Simulation summary

We ran PET-OMat-S (machine-learned potential) on SrMgGa (Pnma) and found that its elastic-constant Debye temperature TD is 229.4 K.

We ran PET-OMat-S (machine-learned potential) on Y₄BSe₂S (Cmmm) and found that its G_VRH is 49.33 GPa, its VRH-averaged elastic modulus E is 121.7 GPa, its enthalpy of mixing ΔH_mix from the Cmmm end members Y₄BSe₃ and Y₄BS₃ is 45.01 meV atom⁻¹, its ν_VRH is 0.233, its longitudinal sound velocity vl (polycrystalline) is 5.253 km s⁻¹ and its polycrystalline transverse sound velocity is 3.098 km s⁻¹.

When the (110) surface of LaCu2SnSb (P4/nmm) (6.6 Å film) is calculated with r²SCAN (remark: doubtful: the cells may differ in a second way, such as a distortion that only some of them made, so their differences needn't come from the stated change), the surface energy σ is 0.90 J/m².

We ran HSE on BaCa2Al (P21/m) and found that its calculated band gap is 0.00 eV.

When Zr₂BN (Cmcm) is calculated with PET-OMat-S (machine-learned potential), the V/N is 12.9 Å^3/atom.

When barium cobalt silicide (BaCoSi) (P4/nmm) is calculated with MACE-MPA-0 (machine-learned potential), the bulk modulus is 28 GPa.

We ran HSE on the (101) surface of RbCo2Se2 (I4/mmm) (7.4 Å film) and found that its magnetic moment is 1.00 μB/atom.

We ran r²SCAN+rVV10 on the (100) surface of Y2Ge5 (Pmmn) (3.9 Å film) and found that its average DOS within approximately ±0.2 eV of the Fermi level is 0.269 states/eV per atom.

When magnesium beryllium cadmium selenide (MgBeCdSe₃) (Cc) is calculated with GGA-PBEsol, the calculated band gap is 1.91 eV.

When Ti₅Co₇ intermetallic (P3̄m1) is calculated with r²SCAN (remark: doubtful), the polycrystalline transverse sound velocity is 2.540 km s⁻¹ and the elastic-constant Debye temperature TD is 364.1 K.

We ran HSE on a (010)-oriented surface of La₂RhSn₄ intermetallic (Amm2) (6.9 Å film) (remark: doubtful: the cell's symmetry or starting geometry may have kept it from a lower structure) and found that its electron work function is 3.77 eV.

We ran BLYP on PbCO₂Cl(110) surface (C2/m) (8.3 Å film) and found that its electron affinity is 3.28 eV.

We ran r²SCAN+SOC on the (010) surface of TiNb2Mo3 (Amm2) (11.4 Å film) and found that its average DOS within approximately ±0.2 eV of the Fermi level is 1.044 states/eV per atom.

We ran mBJ on Co incorporated on the Cu sublattice (Co_Cu) in calcium copper oxide (CaCu₂O₂) (I4₁/amd) (12.5% Co) and found that its total spin moment ms of the cell is 2 Bohr magnetons and its largest atomic spin magnetic moment is 1.940 Bohr magnetons.

We ran HSE06+D3 on a freestanding sheet of InSb₃S₆ (Cmc2₁) (1 layer) and found that its energy of cleavage is 0.27 J/m².

When a (001)-oriented surface of YNiZn₃ intermetallic (P2₁/m) (13.0 Å film) is calculated with r²SCAN, the electron work function is 3.39 eV.

We ran HSE on the (110) surface of AgSn4Se5 (I4/m) (13.0 Å film) and found that its calculated band gap is 0.00 eV.

We ran r²SCAN on a neutral vacant Li site (Va_Li) in a sheet of lithium tin bromide (LiSnBr₃) (20-atom cell) (remark: doubtful) and found that its electron affinity is 5.92 eV.

We ran B1WC on a neutral vacant In site (Va_In) (next to 4 Sb) in In₂Al₂AsSb₃ (Pm) (32-atom cell) and found that its total spin moment ms of the cell is 1 Bohr magnetons and its largest atomic spin magnetic moment is 0.234 Bohr magnetons.

We ran HSE on scandium indium gallium nitride (Sc₃In₂Ga₂N₇) (R3m) and found that its calculated largest eigenvalue gap in the neighborhood of the Fermi level is 2.867 eV and its calculated energy of the lowest unoccupied state relative to the highest occupied state is 2.867 eV.

Experiment gives TiNi3 (hexagonal, P63/mmc) a formation enthalpy of -33.5 kcal/mol (298 K). When TiNi3 (P63/mmc) is calculated with DFT-LDA (remark: doubtful: it includes the strain energy of another functional's geometry), the enthalpy of formation is -0.53 eV per atom.

We ran r²SCAN on ordered LaP₀.₈As₀.₂(010) surface (Immm) (12.0 Å film) and found that its VBM depth below vacuum is 3.80 eV.

We ran r²SCAN on a neutral vacant C site (Va_C) (next to 4 Si) in SiC (Amm2) (48-atom cell, C-rich) and found that its energy of formation is 2.15 eV.

We ran GGA-PBEsol on NbAl₂Co intermetallic (Fmmm) and found that its average DOS within approximately ±0.4 eV of the Fermi level is 1.088 states/eV per atom, its spin polarisation of the electronic states near the Fermi level is -9.83 %, its largest atomic spin magnetic moment is 0.530 Bohr magnetons and its enthalpy of mixing ΔH_mix from the I4/mmm end members NbAl₃ and NbCo₃ is 209.7 meV atom⁻¹.

When a freestanding sheet of vanadium molybdenum sulfide (V₂MoS₆) (C2/m) (1 layer) is calculated with PBEsol+DMFT, the calculated band gap is 0.00 eV.

When Sn substituting for In (site 1 of 2) in Pd12CuIn3 (P4/mmm) (1 in 6) is calculated with GGA-PBEsol, the energy of substitution is -0.34 eV.

We ran r²SCAN on the (10-10) surface of kotulskite (PdTe) (P63/mmc) (7.2 Å film) and found that its electron work function is 4.87 eV.

We ran PET-OMat-S (machine-learned potential) on a (112̄0)-oriented surface of BaRhCu₂ intermetallic (R3m) (8.6 Å film) and found that its surface energy σ is 0.86 J/m².

We ran HISS on NaFeO₆I(112̄0) surface (P312) (10.0 Å film) and found that its calculated band gap is 1.81 eV.

We ran HSE on strontium silver zirconium sulfide (Sr₂Ag₂ZrS₅) (C2/m) and found that its lattice parameter a is 13.11 angstrom, its lattice parameter b is 3.892 angstrom, its lattice parameter c is 10.28 angstrom, its density ρ is 4.726 g/cm3, its mean NN distance is 2.634 angstrom and its β angle of the conventional unit cell is 120.5 deg.

When a (001)-oriented surface of Ta₂Cr intermetallic (I4/mmm) (19.3 Å film) is calculated with HISS, the electron work function is 4.21 eV.

We ran SG4 on a (110)-oriented surface of TiNb₂Mo intermetallic (Fm3̄m) (11.3 Å film) and found that its electron work function is 4.45 eV.